Simulation summary

NaIn4PbSb3 [P-43m], start: HSE06; G₀W₀@HSE06 with spin-orbit coupling; G₀W₀ margin of the topological class: 0.87 eV; signed inversion gap at the G0W0 level (negative when bands are inverted): -0.87 eV; persistent inversion energy in the single-shot GW approximation: -0.87 eV